First-principles data

formula	space group	theory	Re(ε) at 633 nm	optical dielectric constant (imaginary part, 633 nm)
Pd$_{5}$ZrGe	P4/mmm	r2SCAN	11	34
AmZnPO	R-3m	r2SCAN	7.9	2.1
IrRhO$_{4}$	Cmmm	r2SCAN	3.1	5.1
Ta$_{4}$GeC$_{2}$P	P$\bar{6}$m2	r2SCAN	0.18	25
RuVTa$_{2}$	P4/mmm	r2SCAN	1.3	22
CuAu2Zn3	Cmmm	r2SCAN	-16	12
Sn$_{2}$Ni$_{3}$	R$\bar{3}$m	r2SCAN	-8.8	16
Ni$_{9}$CrGe$_{2}$	P4/mmm	r2SCAN	-13	27
In$_{6}$AuSr	P4/mmm	r2SCAN	-7.2	24
Bi$_{2}$Au$_{3}$Sb	Cmcm	r2SCAN+rVV10	-9.6	14
Rh$_{3}$La$_{2}$	Cmce	r2SCAN	3.1	26
Al$_{6}$CoGe$_{2}$	P$\bar{6}$2m	r2SCAN	12	41
Ag2Au2Zn7	Imm2	r2SCAN	-13	24
Ti4AuSiC2	P-6m2	r2SCAN	1.7	16
Au$_{4}$PdLa	F$\bar{4}$3m	r2SCAN	-4.6	16
RuNi$_{3}$Si$_{2}$	Pmc2$_{1}$	r2SCAN	3.7	20
Rh$_{3}$MgB	Amm2	r2SCAN	-2.9	16
Rh$_{2}$NbCa	P4/mmm	r2SCAN	10	18
Sn$_{2}$PtMg$_{2}$	C2/m	r2SCAN	3.3	19
Os$_{8}$Y$_{3}$B$_{6}$	Fmmm	r2SCAN	-5.9	20
Ba3PdP4	Immm	r2SCAN+rVV10	6.1	5.5
Al$_{5}$InCa$_{4}$Sr	P$\bar{6}$m2	r2SCAN	-1.1	18
quaternary Heusler SnNiCoMn	-	r2SCAN	2.3	21
Ti2Ir2Au	P4/mbm	r2SCAN	9.7	29
SnCa$_{2}$SrO	P4/mmm	r2SCAN	8.6	8.2
Nd2Ni2In	P4/mbm	r2SCAN	-2.7	19
Ca4Cu	C2/m	r2SCAN	-9.0	4.1
PtCo$_{3}$	Cmmm	r2SCAN	-8.1	23
Sr2RuPt3Ge4	P-4m2	r2SCAN	-5.9	20
CuNiNb	P$\bar{6}$m2	r2SCAN	7.2	26
GaZn$_{4}$Zr$_{5}$	P4/mmm	r2SCAN	6.5	27
SnZn$_{2}$Rh$_{5}$B$_{2}$	P4/mbm	r2SCAN	3.1	20